First-principles data

orthorhombic YAgO3 (Pbcm) by DFT (r2SCAN) → minimum silver–oxygen bond distance d_min 1.97 Å, minimum yttrium–oxygen bond distance d_min 2.29 Å
monoclinic CuAsF5 (C2/c) by r²SCAN+U+rVV10 → minimum arsenic–fluorine bond distance d_min 1.75 Å, minimum copper–fluorine bond distance d_min 1.87 Å
trigonal AgCdScCl6 (P-31c) by r²SCAN+rVV10 → minimum scandium–chlorine bond distance d_min 2.49 Å, minimum cadmium–chlorine bond distance d_min 2.62 Å, minimum silver–chlorine bond distance d_min 2.74 Å
MnCoGe (Ima2) by DFT (r2SCAN) → minimum cobalt–germanium bond distance d_min 2.34 Å, minimum manganese–germanium bond distance d_min 2.52 Å